First-principles data

monoclinic CsNa2TaTeSe3 (No. 8) | HLE17 | mean electron effective mass: 1.14 m_e
trigonal TlGaSSe (No. 156), under uniaxial strain of +2.25% in the [1-100] direction, other dimensions fixed | LMBJ | calculated band gap: 0.9 eV
cubic CuZrF6 | rev-vdW-DF2 | volume: 16 Å³/atom
tetragonal Pd4SnSb (No. 99) | HSE06 hybrid DFT | calculated band gap: 0.0 eV